DFT results

Task: estimate the r2SCAN+rVV10 result for a nanosheet of ZrSSe in P2/m (2 layers).
Answer: cleavage energy 0.31 J/m^2

Task: estimate the rVV10 result for a nanosheet of W4TaS8Se2 in Cm (2 layers).
Answer: cleavage energy 0.49 J/m^2